First-principles data

orthorhombic SbSc₃Te₂(103) (Immm) | r2SCAN+rVV10 | work function: 3.50 eV
orthorhombic BTaW₂(131) (Cmcm) | r²SCAN | work function: 4.51 eV
monoclinic AsPt₆SbTe₂(001) (P2₁/m) | r2SCAN+D4 | work function: 4.50 eV
orthorhombic AlGe₅Ni₃Zn(112) (Immm), spin-paired calculation | GGA-PBEsol | work function: 4.39 eV
trigonal H₇NbTi₂(0001) (P3̄m1) | r²SCAN | work function: 4.10 eV
CaIn4Sn4 (I4/mmm), (110) surface | r²SCAN | work function: 4.32 eV
TlSb2O6 (P42/mnm), (001) surface | r²SCAN | work function: 5.65 eV
orthorhombic CoZn(310) (C222₁) | r²SCAN | work function: 4.28 eV